{"formula": "PtSi2", "sg": "Pnnm", "xc": "DFT (LDA)", "electronic density of states near the Fermi level (within about 0.4 eV) [states/eV per atom]": 0.331}
{"formula": "LaRhSi", "sg": "P213", "xc": "DFT-HSE06", "electronic density of states near the Fermi level (within about 0.4 eV) [states/eV per atom]": 0.311}
{"formula": "CsCl-type PdAl", "case": "Cu_{Al} defect, 1/16 substitution", "xc": "DFT (LDA)", "electronic density of states near the Fermi level (within about 0.4 eV) [states/eV per atom]": 0.329}
{"formula": "TiTaCo2Al4", "sg": "P4mm", "xc": "r2SCAN+rVV10", "electronic density of states near the Fermi level (within about 0.4 eV) [states/eV per atom]": 0.613}
{"formula": "ZrPt2S2Se4", "sg": "P3m1", "xc": "r2SCAN+rVV10", "electronic density of states near the Fermi level (within about 0.4 eV) [states/eV per atom]": 0.131}
{"formula": "Sr2IrGe", "sg": "R3m", "case": "Ni substituting for Ir, 25% Ni", "xc": "r2SCAN+rVV10+SOC", "electronic density of states near the Fermi level (within about 0.4 eV) [states/eV per atom]": 0.779}
{"formula": "Ag3SF2", "sg": "C2/m", "xc": "HSE12", "electronic density of states near the Fermi level (within about 0.4 eV) [states/eV per atom]": 0.186}
{"formula": "BaPt2P", "sg": "I41/amd", "case": "S substituting for P, 1 in 8", "xc": "DFT-r2SCAN", "electronic density of states near the Fermi level (within about 0.4 eV) [states/eV per atom]": 0.279}
{"formula": "ScMnCo2C", "sg": "P2/m", "case": "Fe_{Co} defect, 1/12 substitution", "xc": "DFT-r2SCAN", "electronic density of states near the Fermi level (within about 0.4 eV) [states/eV per atom]": 0.624, "spin polarisation of the electronic states near the Fermi level [%]": -12.24, "net spin magnetic moment per cell [μB]": 21.82, "largest on-site spin moment [μB]": 2.265}
{"formula": "Mo2TaNb3Al2C6", "sg": "Pm", "xc": "DFT-r2SCAN", "electronic density of states near the Fermi level (within about 0.4 eV) [states/eV per atom]": 0.349, "energy of mixing ΔE_mix (reference states: MoNb2AlC3 and MoTa2AlC3, both in space group R3m) [meV atom⁻¹]": -4.950}
{"formula": "TaRuCoPt", "sg": "Pmmm", "xc": "MS-B86bl", "electronic density of states near the Fermi level (within about 0.4 eV) [states/eV per atom]": 0.587}
{"formula": "VRuCoSi3", "sg": "R3m", "case": "Pt_{Ru} defect, 1/4 substitution", "xc": "HSE12s", "electronic density of states near the Fermi level (within about 0.4 eV) [states/eV per atom]": 0.379}
{"formula": "YPd4Ga8", "sg": "I4/mmm", "case": "Sn_{Ga} defect (14-fold site), x_Sn = 12.5%", "xc": "DFT-r2SCAN", "electronic density of states near the Fermi level (within about 0.4 eV) [states/eV per atom]": 0.320}
{"formula": "La2PdZnAs2O2", "sg": "P-4m2", "case": "neutral La vacancy, 32-atom cell", "xc": "DFT-PBEsol", "electronic density of states near the Fermi level (within about 0.4 eV) [states/eV per atom]": 0.380}
{"formula": "W2Cr2CN3", "sg": "P-6m2", "case": "B_{C} defect, 1/4 substitution", "xc": "DFT-r2SCAN", "electronic density of states near the Fermi level (within about 0.4 eV) [states/eV per atom]": 0.527}
{"formula": "Ca2Pt3Zn", "sg": "R-3m", "case": "V_{Pt} (q = 0) defect, 24-atom supercell", "xc": "SOGGA11", "electronic density of states near the Fermi level (within about 0.4 eV) [states/eV per atom]": 0.386}
{"formula": "Nb6Mo5Co", "sg": "Immm", "xc": "DFT-PBEsol", "electronic density of states near the Fermi level (within about 0.4 eV) [states/eV per atom]": 0.680, "G_H [GPa]": 92.19, "Young's modulus E in the Hill approximation [GPa]": 243.8, "polycrystalline Poisson's ratio ν (Hill average)": 0.322, "isotropic aggregate V_P [km s⁻¹]": 6.071, "polycrystalline shear wave velocity [km s⁻¹]": 3.110}
{"formula": "NbRuAl2", "sg": "P4/mmm", "case": "Cd substituting for Al, 5% Cd", "xc": "mBEEF", "electronic density of states near the Fermi level (within about 0.4 eV) [states/eV per atom]": 0.562}
{"formula": "HfTiCr4", "sg": "F-43m", "case": "Hf_{Ti} (q = 0) defect, 24-atom supercell", "xc": "DFT-PBEsol", "electronic density of states near the Fermi level (within about 0.4 eV) [states/eV per atom]": 0.694}
{"formula": "Hf4TaSe10", "sg": "P-3m1", "case": "neutral Se vacancy (site 2 of 5), 45-atom cell", "xc": "r2SCAN+D3(BJ)-ATM", "electronic density of states near the Fermi level (within about 0.4 eV) [states/eV per atom]": 0.326}
{"formula": "MgZr12Al3", "sg": "P4/mmm", "case": "Ge_{Al} defect (site 1 of 2), 1/6 substitution", "xc": "DFT-r2SCAN", "electronic density of states near the Fermi level (within about 0.4 eV) [states/eV per atom]": 0.872}
{"formula": "GeSi3C3Sn", "sg": "P3m1", "xc": "BEEF-vdW", "electronic density of states near the Fermi level (within about 0.4 eV) [states/eV per atom]": 0.125}
{"formula": "Mg8Ag2In", "sg": "Imm2", "case": "Sn_{In} defect, 1/4 substitution", "xc": "DFT-r2SCAN", "electronic density of states near the Fermi level (within about 0.4 eV) [states/eV per atom]": 0.304}
{"formula": "Ta2W3C5", "sg": "P-6m2", "case": "Nb_{Ta} defect, x_Nb = 12.5%", "xc": "r2SCAN+SOC", "electronic density of states near the Fermi level (within about 0.4 eV) [states/eV per atom]": 0.397}
{"formula": "MnCo2Al", "sg": "P4/mmm", "case": "Si_{Al} defect, 1/8 substitution", "xc": "DFT-r2SCAN", "electronic density of states near the Fermi level (within about 0.4 eV) [states/eV per atom]": 0.561, "spin polarisation of the electronic states near the Fermi level [%]": 33.40, "net spin magnetic moment per cell [μB]": 33.34, "largest on-site spin moment [μB]": 3.066}
{"formula": "W2Ir3Co3", "sg": "P-6m2", "xc": "DFT-HSE06", "electronic density of states near the Fermi level (within about 0.4 eV) [states/eV per atom]": 0.311, "spin polarisation of the electronic states near the Fermi level [%]": -18.38, "largest on-site spin moment [μB]": 1.767}
{"formula": "B2 TiRu", "sg": "Pm-3m", "case": "Cu substituting for Ti, 1 in 16", "xc": "DFT-r2SCAN", "electronic density of states near the Fermi level (within about 0.4 eV) [states/eV per atom]": 0.347}
{"formula": "ScHf6N8", "sg": "Fm-3m", "case": "neutral Hf vacancy, 30-atom cell", "xc": "HSE12s", "electronic density of states near the Fermi level (within about 0.4 eV) [states/eV per atom]": 0.077}
{"formula": "HfNbO4", "sg": "P-421m", "xc": "HISS+SOC", "remark": "doubtful: the run may have ended in a false, metastable or unconverged electronic or spin state", "electronic density of states near the Fermi level (within about 0.4 eV) [states/eV per atom]": 0.231}
{"formula": "Sr2Au7Zn", "sg": "P-4m2", "case": "V_{Au} (q = 0) defect (site 2 of 5), 30-atom supercell", "xc": "DFT-HSE06", "electronic density of states near the Fermi level (within about 0.4 eV) [states/eV per atom]": 0.321}
{"formula": "Ti8SiGeC4S2", "sg": "Imm2", "xc": "DFT-r2SCAN", "electronic density of states near the Fermi level (within about 0.4 eV) [states/eV per atom]": 0.365, "energy of mixing ΔE_mix (reference states: Ti4SiC2S and Ti4GeC2S, both in space group P-6m2) [meV atom⁻¹]": 0.839}
{"formula": "LaCu3Ge2", "sg": "P63/mmc", "case": "Si_{Ge} defect, 1/12 substitution", "xc": "r2SCAN+D3(BJ)-ATM", "electronic density of states near the Fermi level (within about 0.4 eV) [states/eV per atom]": 0.379}